r2SCAN meta-GGA run on amorphous In-Ga oxide (In:Ga = 1:5), Ga atom (bonded to 4 O at 1.79 to 1.87 Å), defect-free, quenched sample 8 (remark: such values missed their lab check; a learned potential made the glass) finished: quadrupole interaction constant C_Q of the ⁷¹Ga nucleus = -26.8 MHz, η (EFG) = 0.74
r2SCAN meta-GGA run on amorphous GaZnO_x (Ga/Zn = 5/1), Ga atom (bonded to 4 O and 1 H; to 4 O without the defect; 1.78 Å from the defect) at an O vacancy holding one H (charge -1; as H on metal; the missing O was bonded to 2 Ga and 1 Zn; nearest metals Ga at 1.4 Å, Ga at 1.8 Å, Zn at 2.8 Å, Ga at 3.2 Å and Ga at 3.3 Å) (remark: such values missed their lab check; a learned potential made the glass; metals trap two of the electrons) finished: quadrupole interaction constant C_Q of the ⁷¹Ga nucleus = 21.2 MHz, η (EFG) = 0.12
HSE06 on r²SCAN geometries run on amorphous Ga-Zn oxide (Ga:Zn = 2:1), Ga atom (with a share of the trapped electrons; neighbours O at 1.89, 1.91 and 1.95 Å; nearest metal Ga at 2.47 Å; 4.14 Å from the defect) at interstitial H (charge -1; as a hydroxyl; nearest metals Ga at 2.5 Å, Ga at 2.7 Å, Ga at 3.1 Å, Ga at 3.3 Å and Ga at 3.3 Å) (remark: such values missed their lab check; a learned potential made the glass; metals trap two of the electrons; includes a lasting rearrangement of the glass) finished: quadrupole interaction constant C_Q of the ⁷¹Ga nucleus = -27.9 MHz, η (EFG) = 0.20
HSE06 on r²SCAN geometries run on amorphous InGaO_x (In/Ga = 1/2), Ga atom (bonded to 4 O; 3.80 Å from the defect) at interstitial H (charge +1; as a hydroxyl; nearest metals Ga at 2.5 Å, Ga at 2.7 Å, Ga at 2.7 Å, In at 2.7 Å and Ga at 3.3 Å) (remark: such values missed their lab check; a learned potential made the glass) finished: quadrupole interaction constant C_Q of the ⁷¹Ga nucleus = 10.7 MHz